First-principles data

[r2SCAN meta-GGA] MnLiTe2 (space group P3m1, No. 156): atomic volume = 30.5 Å3/atom
[G0W0 with the Bethe-Salpeter equation (from r2SCAN)] AlScCO (space group R-3m, No. 166) (remark: estimated for the indirect exciton, with the direct one at 2.66 eV): calculated optical band gap (G0W0-BSE) = 1.34 eV
[DFT (PBEsol)] AlLaSi2 (space group P-3m1, No. 164): phonon-limited resistivity along the most conductive direction at 300 K = 18.44 micro-ohm cm, ρ_max/ρ_min over crystal directions = 6.74, ρ(300 K) for 8 nm × 8 nm wire = 34.6 micro-ohm cm, phonon-limited resistivity–density product at 300 K = 109.2 μΩ cm g/cm³
[r2SCAN meta-GGA] PbBrF (space group P-6m2): calculated energy band gap = 3.26 eV
[r2SCAN+rVV10] Cs3BiBr6 (cesium hexabromobismuthate(III)) (space group P2_1/c, No. 14): static relative permittivity = 7.2
[r2SCAN+rVV10, for the best-conducting or the mean polarisation] LiNaSbBr4 (space group I-4m2, No. 119): Epl of the lowest plasmon mode (best-conducting or average polarization) = 2.59 eV
[PBEsol, from the optical spectrum] Li6Au7Al16 (space group Fm-3m), wavelength: 633, thickness: 10: free-carrier plasma energy = 3.13 eV
[r2SCAN meta-GGA] Re3Sc2Si4 (space group P2_1/c, No. 14): magnetic moment per atom = 0.00 μB per atom
[r2SCAN meta-GGA] LiK2BF6 (space group Fm-3m, No. 225): calculated lowest direct bandgap = 8.65 eV
[r2SCAN+rVV10] Pt5Pr4Sr (space group Cmcm, No. 63): atomic volume = 24.5 Å3/atom
[HSE06 hybrid DFT] Be4MgS5 (space group C2, No. 5): calculated energy band gap = 4.12 eV
[G0W0@r2SCAN (with r2SCAN's spin-orbit coupling added)] La2O2Te (space group I4/mmm): calculated min. direct gap (G0W0, incl. SOC) = 3.66 eV, calculated minimum direct gap minus fundamental gap from G0W0 with spin-orbit coupling = 0.50 eV
[HSE06 hybrid DFT] Li2CaNH (space group P3m1): calculated energy band gap = 2.86 eV
[r2SCAN meta-GGA] BeIr3YSi (space group P-6m2, No. 187): atomic volume = 15.3 Å3/atom
[a calculation of effective masses (r2SCAN on HSE06's structure, without spin-orbit coupling)] α-Zr2N2S: avg. mh* = 0.50 mₑ, electron DOS mass = 0.73 mₑ, electron effective mass in the lightest direction = 0.35 mₑ, effective electron mass mn* in the direction of largest mass = 0.82 mₑ, interband spacing to the next-higher band at the electron band edge = 1.98 eV, hole DOS mass = 0.48 mₑ
[r2SCAN meta-GGA] Ni5LaSb3 (space group Pnma, No. 62): atomic volume = 16.9 Å3/atom
[r2SCAN+rVV10] Pd2AsSe3 (space group P2_1, No. 4): E_form = -0.34 eV/atom
[G0W0 with spin-orbit coupling] ScI3 (scandium iodide) (space group P6_3/mmc, No. 194): calculated energy band gap = 3.39 eV
[r2SCAN meta-GGA] BaLaNb2O6 (space group Fm-3m): E_form = -3.05 eV/atom
[a calculation of effective masses (r2SCAN on HSE06's structure, without spin-orbit coupling)] YCuTe2 (space group P3m1): electron effective mass in the lightest direction = 0.48 mₑ, effective electron mass mn* in the direction of largest mass = 1.35 mₑ, electron DOS mass = 1.77 mₑ, interband spacing to the next-higher band at the electron band edge = 1.76 eV, smallest splitting between the lowest and next conduction bands near the conduction band minimum = 1.55 eV, avg. mh* = 0.49 mₑ
[r2SCAN meta-GGA] SnCa2Sr3S6 (space group P1, No. 1): E_form = -2.10 eV/atom
[r2SCAN meta-GGA] MgF2 (magnesium fluoride) (space group C2/m, No. 12): electronic dielectric constant = 1.77; vs observed: MgF2 (rutile, P42/mnm): electronic permittivity = 1.9
[r2SCAN meta-GGA] RhF3 (rhodium trifluoride) (space group R-3c, No. 167): E_form = -1.80 eV/atom; vs observed: formation enthalpy = -143.6 kcal/mol (298 K)
[G0W0@r2SCAN (with r2SCAN's spin-orbit coupling added)] BiNaP2S6 (space group Pc, No. 7): calculated min. direct gap (G0W0, incl. SOC) = 2.09 eV, calculated minimum direct gap minus fundamental gap from G0W0 with spin-orbit coupling = 0.00 eV
[r2SCAN meta-GGA] Tc3UC (space group Pm-3m, No. 221): spectral width of the hyperbolic region = 0.00 eV, CIELAB chroma = 3, CIELAB lightness = 83, CIE a* = -2, yellowness (b*) = 2, smallest principal plasma frequency ħω_p = 4.52 eV
[r2SCAN+rVV10] AuBaSF (space group P4_2/ncm, No. 138): calculated density = 7.34 g/cc, decomposition energy (negative if stable) = -41 meV atom⁻¹, E_coh per atom = 4.79 eV/atom
[r2SCAN meta-GGA] Mo2PbBaO8 (space group I-4, No. 82): electronic dielectric permittivity εel (r2SCAN meta-GGA) = 4.08
[r2SCAN+rVV10] Th2Sb2AsS (space group P4/nmm, No. 129): atomic volume = 25.7 Å3/atom
[HSE06 hybrid DFT] Rb2GeIBr3 (space group Cm): calculated energy band gap = 1.71 eV
[HSE06 hybrid DFT] NiAs-type MgSe (space group P63/mmc): E_form = -1.39 eV/atom; vs observed: MgSe (phase not stated): formation enthalpy = -65.2 kcal/mol (298 K)
[Boltzmann equation in r2SCAN] wakefieldite (yttrium orthovanadate): average κL (r2SCAN, 600 K) = 4.6 W/m·K
[isotropic Eliashberg theory in r2SCAN] IrRbAs (space group P4/nmm, No. 129): r2SCAN superconducting transition temperature from isotropic Eliashberg theory = 0.0 K